We ran transition-state theory on HSE06-D3(BJ)//r²SCAN+rVV10 on the reaction GeH3CH3(g) → GeH2CH3* + H* (dissociative adsorption) at neighbouring atoms of two dimers in one row (bare Si and bare Si) on bare silicon (001) wafer surface, 2×1 reconstructed (2.36 nm² cell) (remark: r2SCAN+rVV10 missed its lab check on barriers) and found that its log10 r (r in s⁻¹ per free site), from the gas phase at 1 Torr and 400 °C is 3.7, its log10 r (r in s⁻¹ per free site), from the gas phase at 1 Torr and 600 °C is 3.4, its log10 r (r in s⁻¹ per free site), from the gas phase at 1 Torr and 800 °C is 3.2, its log10 r (r in s⁻¹ per free site), from the gas phase at 1 Torr and 1000 °C is 3.2, its common logarithm of the rate constant in s⁻¹ for the adsorbed reactant to cross the barrier at 400 °C is 9.0 and its common logarithm of the rate constant in s⁻¹ for the adsorbed reactant to cross the barrier at 600 °C is 9.8.

When the etch step (*O)2ZrF2 + HCl(g) → (*O)ZrClF2···*OH (HCl adding across the Zr-O back bond; once the site has reacted with 1 HF; Zr in place of the reacting Si atom; the site also has a dative bond to *OH) on hydroxylated α-cristobalite SiO<sub>2</sub>(101) (4.9 OH/nm², single silanols) (1.63 nm² cell) is calculated with transition-state theory on r²SCAN+rVV10 (remark: this method missed its lab check on barriers), the log₁₀ of the barrier-crossing rate (s⁻¹ per free site) from the gas phase at 600 °C and 1 Torr is 4.3, the log10 of the rate constant in s⁻¹ for passage from the adsorbed state through the TS at 25 °C is 10.3, the log10 of the rate constant in s⁻¹ for passage from the adsorbed state through the TS at 250 °C is 11.3 and the log10 of the rate constant in s⁻¹ for passage from the adsorbed state through the TS at 600 °C is 11.8.

We ran transition-state theory on ωB97M-V//r²SCAN+rVV10 with a CCSD(T) cluster correction on the reaction SnH4(g) → SnH3* + H* (dissociative adsorption; SnH3 goes to the Ge atom and H to the Si atom) at the two atoms of one dimer (bare Si and bare Ge) on otherwise H-terminated Si(001)-(2×1) (2.36 nm² cell) (remark: r2SCAN+rVV10 missed its lab check on barriers) and found that its log10 r (r in s⁻¹ per free site), from the gas phase at 1 Torr and 1000 °C is 4.2, its common logarithm of the rate constant in s⁻¹ for the adsorbed reactant to cross the barrier at 400 °C is 11.4, its common logarithm of the rate constant in s⁻¹ for the adsorbed reactant to cross the barrier at 600 °C is 11.6, its common logarithm of the rate constant in s⁻¹ for the adsorbed reactant to cross the barrier at 800 °C is 11.7 and its common logarithm of the rate constant in s⁻¹ for the adsorbed reactant to cross the barrier at 1000 °C is 11.8.

We ran transition-state theory on HSE06-D3(BJ)//r²SCAN+rVV10 on the etch step (*Ge)2GeCl2 + HCl(g) → (*Ge)GeCl3 + *GeH (HCl breaking the Ge-Ge back bond; once the site has reacted with 1 HCl) on Ge(100)-(2×1), with one Cl on each dimer atom (1.28 nm² cell) (remark: r2SCAN+rVV10 missed its lab check on barriers; includes the strain of a crowded layer) and found that its log10 r (r in s⁻¹ per free site) from the gas phase at 1 Torr, 25 °C is -21.6, its log10 r (r in s⁻¹ per free site) from the gas phase at 1 Torr, 250 °C is -11.2, its log10 r (r in s⁻¹ per free site) from the gas phase at 1 Torr, 600 °C is -5.5, its lg(k/s⁻¹) at 25 °C, reactant already adsorbed is -15.9 and its lg(k/s⁻¹) at 250 °C, reactant already adsorbed is -4.3.

When the reaction SiH3CH3(g) → SiH2CH3* + H* (dissociative adsorption) at two neighbouring atoms of a step's edge (bare Si and bare Si) on H-precovered 4H-SiC(000-1) surface with bilayer steps, bare only where the reaction needs open sites (2.62 nm² cell) is calculated with transition-state theory on RPBE//r²SCAN+rVV10 (remark: r2SCAN+rVV10 missed its lab check on barriers; a barrierless path may exist; a spin crossing wasn't calculated; a structure isn't fully relaxed; its electronic state is in doubt), the log10 r (r in s⁻¹ per free site), from the gas phase at 1 Torr and 1100 °C is 1.2, the log10 r (r in s⁻¹ per free site), from the gas phase at 1 Torr and 1350 °C is 1.5 and the log10 r (r in s⁻¹ per free site), from the gas phase at 1 Torr and 1600 °C is 1.8.